{"compound": "Mg₂Hf₂Te₄IBr₃", "space_group": "#156", "method": "r2SCAN+D4", "volume [Å^3/atom]": 30.6}
{"compound": "MgBe₂Sc₂Ti₂O₁₀", "space_group": "#14", "method": "DFT-r2SCAN", "compression modulus [GPa]": 192}
{"compound": "Ti₂N₂F", "space_group": "#139", "system": "double counting: fixed, bands: r2scan, kelvin: 600, wavelength: 633", "method": "r2SCAN+DMFT at 600 K with no U on the anions and a fixed double counting, paramagnetic, from the conductivity under 0.5 eV", "DMFT plasma frequency from the optical conductivity below 0.5 eV [eV]": 3.99}
{"compound": "CHB", "space_group": "P4/nmm", "system": "temperature: 300", "method": "Boltzmann equation in r2SCAN+rVV10", "average lattice thermal conductivity at 300 K (r2SCAN+rVV10) [W m⁻¹ K⁻¹]": 149.4, "mean relative phonon linewidth at 300 K (BTE, r2SCAN) [%]": 0.71, "proportion of κ_L due to wave-like phonon tunnelling at 300 K (Boltzmann equation, r2SCAN) [%]": 0.24}
{"compound": "Ta₂SbAs", "space_group": "#187", "method": "r2SCAN+rVV10", "volume [Å^3/atom]": 18.9}
{"compound": "Ba₄HfAs₄", "space_group": "#218", "method": "r2SCAN+rVV10", "density [g/cm³]": 5.42, "ΔE vs. competing phases [meV per atom]": -44, "cohesion energy [eV per atom]": 4.46}
{"compound": "Mg₃VO₄", "space_group": "#13", "method": "Boltzmann equation in r2SCAN+U", "remark": "without scattering by spins", "κ_L,max/κ_L,min (r2SCAN+U, 300 K)": 1.3, "r2SCAN+U phonon thermal conductivity at 300 K in the direction of poorest heat conduction [W m⁻¹ K⁻¹]": 19.62, "r2SCAN+U BTE lattice thermal conductivity κ_lat at 300 K, averaged over x, y and z [W m⁻¹ K⁻¹]": 23.22}
{"compound": "RaMnO3", "space_group": "P63/mmc", "system": "temperature: 300", "method": "Boltzmann equation in r2SCAN", "mean relative phonon linewidth at 300 K (r2SCAN) [%]": 1.5, "proportion of κ_L due to wave-like phonon tunnelling at 300 K (Boltzmann equation, r2SCAN) [%]": 0.94}